r2SCAN meta-GGA predicts that a Zn atom (bonded to 4 O; 2.35 Å from the defect) at interstitial H (charge +1; as a hydroxyl; nearest metals Zn at 2.3 Å, Zn at 2.6 Å, Zn at 2.6 Å, Zn at 2.7 Å and Ga at 2.8 Å) in amorphous form of InGaZnO$_{4}$ (remark: such values missed their lab check; a learned potential made the glass) has a ⁶⁷Zn C_Q of -17.5 MHz and an electric-field-gradient (EFG) asymmetry η of 0.65.